silicon dioxide (SiO2) in Pna21, +3.6% [001] uniaxial strain, lateral dimensions fixed | non-SCC DFTB (tight binding) | energy relative to the unstrained cell: 4.227 meV/atom | uniaxial stress, positive in tension: 2.699 GPa
Au2P3 in C2/m, uniaxial strain ∥ [001]: +1.5% | DFT (PBEsol) | energy relative to the unstrained cell: 0.819 meV/atom | uniaxial stress, positive in tension: 0.970 GPa
LiNbO3-type FeInO3, (11-20)-plane biaxial strain: +2% | DFT (PBEsol) (remark: not the ground state; doubtful) | energy relative to the unstrained cell: 5.246 meV/atom | mean in-plane stress, positive in tension: 3.843 GPa
MoSeTe in P-6m2, uniaxial strain ∥ [1-100]: +2.25% | optB88-vdW | energy relative to the unstrained cell: 4.561 meV/atom | uniaxial stress, positive in tension: 2.671 GPa